formula & symmetry & case & method & remark & energy change of the overall reaction per etched atom [eV] \\
\hline
fluorinated m-ZrO$_{2}$(-111), F areal density 18.0 × 10¹⁴ cm⁻² & - & reaction Zr* + 4 F* + 2 HCOOH(g) → Zr vacancy + ZrF2(HCOO)2(g) + 2 HF(g) at a top Zr atom (originally bonded to 6 F; already out on the surface, 6.4 Å from its lattice site), in a rebuilt form of the surface, 1.33 nm² cell & rev-vdW-DF2//r²SCAN+rVV10 & r2SCAN+rVV10 missed its lab check on which materials etch; the surface has many rebuilt forms, and lower ones may exist; the surface is metastable, as it has a lower form & 2.54 \\
crystalline GaF$_{3}$ & R-3c & etch reaction GaF3(s) + Hacnac(g) → GaF2(acnac)(g) + HF(g) (acnac = 4-iminopent-2-en-2-olate) & rev-vdW-DF2//r²SCAN+rVV10 & only r2SCAN+rVV10 has a lab check's verdict & 1.22 \\
crystalline ZrF$_{4}$ & C2/c & etch reaction ZrF4(s) + 2 Htfac(g) → ZrF2(tfac)2(g) + 2 HF(g) (tfac = trifluoroacetylacetonate) & ωB97M-V//r²SCAN+rVV10 & only r2SCAN+rVV10 has a lab check's verdict & 2.04 \\
bulk LaCl3 & P63/m & etch reaction LaCl3(s) + PF3(g) → LaCl3(PF3)(g) & rev-vdW-DF2//r²SCAN+rVV10 & only r2SCAN+rVV10 has a lab check's verdict & 2.79 \\